Simulation summary

- h-boron nitride, Al–N defect pair (Al_B–N_B), at the measured lattice, charge +1, spin 1/2, about C1 symmetry, nucleus: B with 3 N at 1.43 to 1.48 Å, 2.47 Å from the atom with the most spin: r²SCAN on HSE06 geometries ¹¹B quadrupolar coupling constant CQ 3.47 MHz, spin density integrated over the atom's Voronoi cell 0.010 electrons
- wurtzite gallium nitride, B–Sc defect pair (B_Ga–Sc_Ga), charge +1, spin 1/2, about Cs symmetry, nucleus: B with 3 N at 1.49 to 1.53 Å, part of the defect, 2.82 Å from the atom with the most spin: r²SCAN on HSE06 geometries ¹¹B quadrupolar coupling constant CQ 3.54 MHz, spin density integrated over the atom's Voronoi cell -0.003 electrons
- wurtzite AlN in P63mc, B on Al's site next to Zr on Al's site, charge 0, spin 1/2, about C1 symmetry, nucleus: B with 4 N at 1.59 to 1.72 Å, part of the defect, 3.15 Å from the atom with the most spin: r²SCAN on HSE06 geometries ¹¹B quadrupolar coupling constant CQ 0.56 MHz, spin density integrated over the atom's Voronoi cell 0.023 electrons